Simulation summary

HSE06 gives Sn2GeSi (P-4m2) (under +0.5% of biaxial strain in the (001) plane) a computed widest gap in the density of states around E_F of 0.544 eV and a computed HOMO-LUMO energy gap ΔE_HL of 0.544 eV. r2SCAN+rVV10 predicts that Pt2SSe3 (Pm) has a mean atomic volume of 21 Å³ per atom. r²SCAN gives the (11-20) surface of AlB2-type ZrB2 (P6/mmm) (4.7 Å film) a density of states N(E) averaged over approximately E_F ± 0.2 eV of 0.350 states/eV per atom. HSEsol gives a 2D form of CrNbS4 (remark: doubtful: this k-mesh is coarse for a metal) a work function Φ of 6.1 eV. r²SCAN gives Cu substituting for Mg in a sheet of MgI2 (1 in 12) an a of 4.170 angstrom, a geometric thickness (center to center of the outermost atoms) of 3.344 angstrom, a mean dopant-site bond length (CN = 6) of 2.837 angstrom and a relative change in area per atom of -0.757 %. LDA gives S2Ti (P-3m1) a density of states N(E) averaged over approximately E_F ± 0.2 eV of 0.210 states/eV per atom and a mean Fermi speed of 3.924 10⁵ m/s. optB88-vdW gives FeRu (Fd-3m) (remark: not the ground state) a density of states N(E) averaged over approximately E_F ± 0.2 eV of 1.235 states/eV per atom, a spin polarization ratio near the Fermi energy of 11.95 % and a maximum local spin moment of 2.034 μB. LDA gives the point defect v_{Ba}^{×} (site 2 of 3) in 6H-Ba4O9Ta2 (P63/m) (30-atom supercell, elemental reference states) (remark: doubtful: it includes the strain energy of another functional's geometry) a defect formation enthalpy ΔH_f of 8.8 eV. PBE predicts that a (100) slab of ordered Ta0.5Nb0.5As0.5P0.5 (Imm2) (film 5.0 angstroms in thickness) (remark: doubtful: it includes the strain energy of another functional's geometry) has a specific surface energy of 2.4 J/m2. PBEsol predicts that a neutral S vacancy in AuCrS2 (R-3m) (32-atom cell, from the pure elements) has a defect formation enthalpy ΔH_f of 2.4 eV. SevenNet-l3i5+D3(BJ) (machine-learned potential) gives the point defect P_{O} in antiperovskite Ca3OPb (Pm-3m) (site fraction 1/7) a substitution energy E_sub of 4.8 eV. PBEsol gives a (010) slab of ordered Zr0.5Ti0.5C (Pmmn) (film 9.1 angstroms in thickness) a work function Φ of 4.2 eV.